DFT results

We ran r2SCAN+U on triclinic Cr6O11 (P-1) and found that its magnetisation is 1.00 T and its spin polarisation at Fermi level is 100 %.

We ran r2SCAN+U on InPuO4 (Cmmm) and found that its magnetic moment is 0.0 μB per atom.

When hexagonal SnCoSc (P-62m) is calculated with r2SCAN, the mean Bader charge (Sc) is 1.49 e, the mean Bader charge (Co) is -0.96 e and the mean Bader charge (Sn) is -0.53 e.

When tetragonal CuLaCa2Ba (P4/mmm) is calculated with r2SCAN, the electrons per atom (filled shells, Cu 3d) is 9.7 and the band centre from the Fermi level (filled shells, Cu 3d) is -3.46 eV.

We ran r2SCAN on orthorhombic Zn5La2Si (Cmcm) and found that its absorption of a small sphere in water (400 to 700 nm) is 14 μm²/μm³ and its absorption of a small sphere in water (700 to 1350 nm) is 5.4 μm²/μm³.

When orthorhombic Ni6Sc5Y (Cmmm) is calculated with r2SCAN, the wavelength (dip in reflectance) is 560 nm and the reflectance (dip in reflectance) is 35 %.

When α-As2Te3 (C2/m) is calculated with r2SCAN+rVV10, the mean Bader charge (As) is 0.16 e and the mean Bader charge (Te) is -0.11 e.

We ran r2SCAN on Hg2MoO3(SeO3) (Pbcm) and found that its electron effective mass is 1.00 electron masses.

When orthorhombic aluminium monosulfide (Pnnm) is calculated with r2SCAN, the nearest neighbours (Al–S) is 2.30 Å.

When SrEuTl2 (P4/mmm) is calculated with r2SCAN, the formation energy is -0.5 eV per atom.

We ran r2SCAN on cubic Ti3ZrN (Pm-3m) and found that its states at the Fermi level per eV per atom of its element (Zr 4d) is 1.13, its states at the Fermi level per eV per atom of its element (Ti 3d) is 0.80 and its states at the Fermi level per eV per atom of its element (N 2p) is 0.019.

When KMnVCl6 (P312) is calculated with r2SCAN+U+rVV10, the mean Bader basin volume (K) is 21.5 Å³, the mean Bader basin volume (Mn) is 11.2 Å³, the mean Bader basin volume (V) is 9.3 Å³ and the mean Bader basin volume (Cl) is 31.5 Å³.

When tetragonal GaZn3Mg4Ba2 (P-4m2) is calculated with r2SCAN, the mean Bader charge (Ba) is 1.17 e, the mean Bader charge (Mg) is 1.22 e, the mean Bader charge (Zn) is -1.83 e and the mean Bader charge (Ga) is -1.74 e.

When tetragonal Sn3Au4MgSr2 (P-4m2) is calculated with r2SCAN, the absorption of a small sphere in water (400 to 700 nm) is 20 μm²/μm³ and the absorption of a small sphere in water (700 to 1350 nm) is 6.9 μm²/μm³.

We ran r2SCAN+rVV10 on rhombohedral NpHTeI (R3m) and found that its electrons per atom (filled shells, Np 6d) is 2.4, its electrons per atom (filled shells, Np 5f) is 4.0, its band centre from the Fermi level (filled shells, Np 5f) is -0.56 eV, its electrons per atom (filled shells, H 1s) is 1.1, its band centre from the Fermi level (filled shells, H 1s) is -3.37 eV and its electrons per atom (filled shells, Te 5s) is 1.7.

When monoclinic BiRbO2 (C2/c) is calculated with r2SCAN, the elastic constant (C46) is -4.1 GPa.